crystal	space group	system	theory	mean lattice thermal conductivity at 300 K by the Boltzmann equation in PBEsol [W/(m K)]
hexagonal KZnP	P6_3/mmc	temperature: 300	Boltzmann equation in PBEsol	5.41